Ti₂LaKO₆ (Amm2, #38), +2.4% shear strain between [001] and [100] by PBE+U (remark: doubtful) => hole mass (harmonic mean over directions) 1.264 m_e
NbSnS₂Se₂ (P3m1, #156), at 2 GPa by PBE+D3(BJ) => volume 20 Å³/atom
Pt₃Ru₃Ce₂B₄ (P6/mmm, #191) by PET-OMat-S (machine-learned potential) => shear modulus (Hill average) 83.66 GPa, Young's modulus (Hill average) 221.0 GPa, elastic constant C11 295.6 GPa, elastic constant C12 145.8 GPa, elastic constant C13 167.3 GPa, elastic constant C33 302.5 GPa
SnGeO4 (Cmmm), +5.4% shear strain between [001] and [010] by PBEsol => calculated band gap 0.9 eV
ordered Hf₀.₆Ti₀.₄O₂ (I4/mmm, #139) by PBEsol => energy of formation -3.3 eV/atom
Sb₄N₅ (I4/m, #87) by PET-OMAD-S (machine-learned potential) => volume 15 Å³/atom
Ga4PAsSb2 (Pm), -2.4% uniaxial strain along [100] by SevenNet-l3i5 (machine-learned potential) => volume 25 Å³/atom
zinc blende GaAs (F4̄3m, #216) by PBE => bulk modulus 61 GPa; vs experimental value: bulk modulus = 75.2 GPa (300 K)
ordered Ge₁.₅Si₁.₅N₄ (Pm, #6), -0.75% biaxial strain in the (001) plane by MACE-MPA-0 (machine-learned potential) => volume 11 Å³/atom
Fe₃KF₁₀ (Pma2, #28) by PBE+U => largest spin moment on one atom 4.430 μB
VTa₃ (P2/m, #10) by r²SCAN+SOC => density of states within about 0.2 eV of the Fermi level 1.392 states/eV per atom
Al₇As₄Sb₃ (R3m, #160) by rev-vdW-DF2 => energy of formation -0.4 eV/atom
Al₂Cu₅Rh (R3̄m, #166) by PET-OMat-S (machine-learned potential) => energy of formation -0.2 eV/atom
β-Ge₃N₄, +3.6% uniaxial strain along [1-100] by PBEsol => volume 13 Å³/atom
NbSnH₄ (R3̄m, #166) by PBEsol => density 6.941 g/cm³, mean distance to the nearest neighbour 1.990 Å, lattice constant a 3.541 Å, lattice constant c 14.26 Å, mean distance from the Sn site to its 8 nearest neighbours 2.272 Å
Ag₂SeP (R3̄m, #166) by PBEsol => lattice constant a 3.787 Å, lattice constant c 17.69 Å, density 7.382 g/cm³, mean distance to the nearest neighbour 2.604 Å, shortest distance from P to its first shell of neighbours 2.569 Å, longest distance from P to its first shell of neighbours 2.569 Å